r²SCAN+D4 gives zeta-V2O5 a formation enthalpy of -2.48 eV per atom. In the lab, V2O5 (Pmmn) shows a formation enthalpy of -373 kcal/mol, or -2.31 eV/atom (298 K).

PBEsol predicts that tetragonal MgPt4In in I4/mmm has a formation enthalpy of -0.48 eV per atom.

r2SCAN gives ZrGa2Si in Cmcm a volume per atom of 17.7 Å³ per atom.

r2SCAN gives BiRh2Te3 in P21 a shear elastic modulus of 56 GPa and a Young's modulus E of 141 GPa.

r2SCAN predicts that SnSi23 in P3m1 has a formation enthalpy of 0.03 eV per atom.

r2SCAN predicts that monoclinic Cu4ZnSi2S7 (0 1 0) in Cc has an ionization potential (IP) of 4.74 eV.

r²SCAN+rVV10 predicts that monoclinic PuO2(SO4) in C2/c (remark: the magnetic order is undecided) has a magnetization M of 0.25 μB per atom.

r2SCAN gives rhombohedral NiCo3Sn6Te6 in R-3 a formation enthalpy of -0.21 eV per atom.

r²SCAN+rVV10 gives cubic NaBaHO in F-43m a theoretical density of 4.01 g/cc, a formation energy with respect to competing phases of 133 meV/atom and a cohesive energy of 3.57 eV per atom.

r²SCAN+rVV10 gives trigonal NiAlTe2 in P-3m1 a computed band gap Eg of 0.00 eV.

r²SCAN+rVV10 gives tetragonal Li2Mg3F8 in P4_32_12 a formation enthalpy of -3.54 eV per atom.

r2SCAN predicts that ZnSi7P2 in I-4m2 has a bulk modulus K of 95 GPa.

r2SCAN gives rhombohedral LuNi3Cu2 (01-12) in R3m (treated as non-magnetic) a surface formation energy of 2.04 J/m2.

r2SCAN gives hexagonal Ti4Au5C3 in P6_3/mmc a theoretical density of 11.98 g/cc, a formation energy with respect to competing phases of 3 meV/atom, a cohesive energy of 5.51 eV per atom and a density of states at the Fermi level of 0.29 per eV per atom.

r2SCAN predicts that LiY2SbO6 in P21/c has a computed smallest valence-to-conduction band separation at the same k-point of 5.21 eV.

r²SCAN+rVV10 gives Ag2HgSnSeS3 in Cm a shear elastic modulus of 12 GPa and a Young's modulus E of 34 GPa.

r2SCAN predicts that monoclinic CsTi3O6 in Cm has a theoretical density of 3.75 g/cc, a formation energy with respect to competing phases of 20 meV/atom and a cohesive energy of 6.27 eV per atom.

r²SCAN+rVV10 gives the (100) surface of KLi2SbTe4 in I-42m a surface formation energy of 0.31 J/m2.

r²SCAN+D4 gives the (0001) surface of Y2Cu2O2(OH)SeS in R-3m a surface formation energy of 0.24 J/m2.

HSE06 with spin-orbit coupling gives monoclinic La3BiO3 in C2/m a computed band gap Eg of 0.89 eV.

r²SCANh gives Rb4La4Ta6ReSbO28 in P1 a computed band gap Eg of 1.18 eV.

HSE06 gives orthorhombic Mg2GeO4 in Imma a magnetization M of 0.00 μB per atom.

r²SCAN+rVV10 gives rhombohedral Sc2Te3 (0001) in R-3m a surface formation energy of 0.15 J/m2.

r2SCAN predicts that tetragonal Sc2SiAs in I4_1/amd has a theoretical density of 4.11 g/cc, a formation energy with respect to competing phases of 44 meV/atom, a cohesive energy of 5.09 eV per atom and a density of states at the Fermi level of 0.44 per eV per atom.

r2SCAN gives BaSrAlNbO6 in F-43m a theoretical density of 5.97 g/cc, a formation energy with respect to competing phases of 15 meV/atom and a cohesive energy of 6.34 eV per atom.

r2SCAN gives the (11-20) surface of WTc3 in P63/mmc a surface formation energy of 2.59 J/m2.

r²SCAN+rVV10 gives monoclinic PbThO4 (1 1 -1) in P2/c an ionization potential (semilocal DFT) of 6.93 eV and a semi-local DFT electron affinity (EA) of 4.85 eV.

r²SCAN+rVV10 predicts that SrLaCuSe3 in Pnma has a theoretical density of 5.87 g/cc, a formation energy with respect to competing phases of 13 meV/atom and a cohesive energy of 4.90 eV per atom.

DD-RSH-CAM with spin-orbit coupling gives rhombohedral YSiTe3 in R-3 a computed band gap Eg of 1.51 eV.

r2SCAN gives monoclinic KVO3 in Cm a formation enthalpy of -2.48 eV per atom. In experiments on KVO3 (orthorhombic, Pbcm), the formation enthalpy is -1170 kJ/mol.

r²SCAN+U gives monoclinic Sr6ZnFe2WO14 in C2 a formation enthalpy of -2.58 eV per atom.

r2SCAN predicts that hexagonal Th2Fe2I in P6_3/mmc has a formation enthalpy of -0.37 eV per atom.